Simulation summary

Crystal	Space group	measured	Functional	Remark	Bulk modulus B [GPa]
CaCu2As2	P-3m1	-	DFT (PBEsol)	-	76
CaTaIr2Al	#119	-	HSE12s	-	148
PtAsTe	#31	-	MACE-MPA-0 (machine-learned potential)	-	98
SnGeIn2S5	R3m	-	r²SCAN+rVV10	-	35
ScBiSe3	P21/m	-	PET-OMAD-S+D3(BJ) (machine-learned potential)	-	44
Ag2O3	#43	-	PET-OMAD-S (machine-learned potential)	-	88
Te	Pm-3m	Te (P3121): bulk modulus = 23 GPa (298 K, isothermal)	DFT (PBEsol)	-	58
La2Cu4Zn2GaSn	#21	-	PET-MAD-S 1.6 (machine-learned potential)	-	89
MoTeS4	#10	-	rVV10	doubtful: it relaxed to a cell whose proportions differ from the given one's by over 8%	38
ZrAu6Al	#123	-	DFT (PBEsol)	-	158
Ti2FeIr2PtAl2	#115	-	HSE06 hybrid DFT	-	160
RbKAgP	P21/m	-	PET-MAD-S 1.6 (machine-learned potential)	-	24
Ca2CdSbBi	#36	-	DFT (PBEsol)	-	38
Au2MgSiSe2Te2	#5	-	DFT (PBEsol)	-	26
W2Ru2CN	Imm2	-	PET-OMAD-S (machine-learned potential)	-	314
Fe3Pt6MnNi2	#12	-	MACE-MPA-0 (machine-learned potential)	not the ground state	196
CdHg2In3Sb3Se3	#8	-	MACE-MPA-0 (machine-learned potential)	-	39
SrMgCu2As2	P-3m1	-	r2SCAN meta-GGA	-	71
Sn3Ge2Si	#156	-	GFN1-xTB (tight binding)	-	66
CaGa2S2Se2	#66	-	DFT (PBEsol)	-	41
Mo3Pb	#223	-	DFT (PBEsol)	-	222
Ga2AlBAs4	#160	-	DFT (PBEsol)	-	79
Ag2AuCu	#123	-	MACE-MPA-0 (machine-learned potential)	-	102
FeAlGa	#43	-	SevenNet-0 (machine-learned potential)	-	124